Computed values

Formula & System & Functional & Remark & abs. face-to-face vacuum-level offset [eV] \\
\hline
substrate-free ZrO$_2$ film with a thickness of 4 cation layers, cut parallel to the (100) plane of the polar Pca21 crystal & polar axis c, with 2 H2O taken up on each face per 26 Å² cell & r2SCAN on r2SCAN+rVV10 geometries & not checked against measurements; sensitive to the arrangement of H & 0.01 \\